Calculated properties

- clean Pt(111), one impact of a neutral 6.8 eV Xe atom, θi = 30° from the normal, impact parameters b1 = 0.92 Å and b2 = 1.86 Å (both top-layer Pt), Ts = 0 K: r2SCAN molecular dynamics (remark: one trajectory, not a mean) maximum Xe penetration depth (measured from the highest target atom, negative above it) -1.64 Å, shortest distance reached between the projectile and any platinum atom 2.18 Å, peak recoil kinetic energy of any single Pt atom in the slab 1.79 eV